Calculated properties

| compound | space group | method | formation enthalpy [eV atom⁻¹] | experiment |
|---|---|---|---|---|
| Cu1 H1 Mn1 Ni6 | #216 | r²SCAN | -0.05 | - |
| diyttrium tritelluride | #11 | r2SCAN+rVV10 | -1.62 | - |
| Cu3 Ga2 Gd1 | #65 | r²SCAN | -0.40 | - |
| MnFeF6 | P-421m | r2SCAN+U | -2.67 | - |
| Cl4 Cs3 F2 Ti1 | #139 | PBE | -2.33 | - |
| Cs2HfTe2Se | C2221 | r²SCAN | -1.38 | - |
| Ba1 Cs1 Sb1 Sn1 Te2 | #63 | PBE | -0.85 | - |
| Co | P-3m1 | r²SCAN | 0.02 | Co (β, fcc, Fm-3m): formation enthalpy = 0.11 kcal/mol (298 K, relative to α hexagonal Co) |
| KLi2Eu2H6 | I4/mmm | r²SCAN | -0.46 | - |
| tetragonal CsPb<sub>2</sub>Cl<sub>5</sub> | - | PBE | -1.44 | - |
| F7 K1 Ni1 Zn1 | #74 | r²SCAN | -2.31 | - |
| Nb2CS MAX phase | P63/mmc | r²SCAN | -0.94 | - |
| Eu1 Ge2 K1 O6 | #123 | r²SCAN | -2.15 | - |
| Gd2 Lu1 S6 Sc1 | #14 | r²SCAN | -2.31 | - |
| FeTaV2O8 | Imm2 | r2SCAN+U | -2.50 | - |
| Al1 Cs2 H6 Tl1 | #225 | PBE0 | -0.15 | - |
| B6 Lu2 Re1 | #51 | r²SCAN | -0.70 | - |
| Ir2 Ru1 Si1 | #140 | r²SCAN | -0.30 | - |
| Mo2O3(PO4)2 | P-1 | r2SCAN+U | -2.14 | - |
| Li5 Mn4 O10 | #5 | r2SCAN+U | -2.11 | - |
| chromium(II) orthophosphate | #5 | r2SCAN+U+rVV10 | -2.23 | - |
| CsNi(SeH)Se | P21/m | r2SCAN+rVV10 | -0.58 | - |
| Li2Mg2Mn3As4 | I-42m | r2SCAN+rVV10 | -0.64 | - |
| C18 Cu1 Lu10 Mn12 | #217 | r²SCAN | -0.34 | - |
| Au2ReCl6 | I4/m | r2SCAN+rVV10 | -0.54 | - |
| N2 Ti15 | #2 | r²SCAN | -0.49 | - |
| ScAlSi2O7 | C2 | r²SCAN | -3.27 | - |
| Rb3 Te4 W1 | #63 | r2SCAN+rVV10 | -0.66 | - |
| LiLuOF2 | Pca21 | r²SCAN | -3.73 | - |
| PbSnTe2 | R-3m | r2SCAN+rVV10 | -0.38 | - |
| SrSi4As2 | Cmmm | r²SCAN | -0.36 | - |
| Cr7 Ni2 Sb8 | #1 | r²SCAN | -0.08 | - |